First-principles data

Task: estimate the r2SCAN, from the optical spectrum result for iridium monoboride in P-6m2, hexagonal.
Answer: conduction-electron plasma energy 5.21 eV

Q: What does r2SCAN+rVV10, from the optical spectrum give for InTaS2 in P-6m2, hexagonal?
A: The conduction-electron plasma energy is 3.62 eV.